| Compound | Space group | System | Functional | Remark | Result |
|---|---|---|---|---|---|
| additional tungsten atom in the amorphous Si4O5N2 matrix | - | +3 charge state, Fermi level at the middle of the gap, averaged over supercells using the most stable site in each | r2SCAN+rVV10 on r2SCAN geometries | not checked against measurements; a learned potential made the glass | solution energy relative to bulk W 8.14 eV; solution energy relative to an isolated W atom -0.21 eV |
| Ni3 Si1 | Pm-3m, cubic | S bound to the Ni vacancy, S coordination: 11 Ni + 1 Si, one Si shifted from Si site to Ni site, includes vacancy creation, S source: H2S (H2 evolved), reference for removed Ni: pure element | RPBE on rescaled r2SCAN geometries | not checked against measurements | solution energy without ZPE correction 2.55 eV; solution energy E_sol with r²SCAN ZPE 2.46 eV |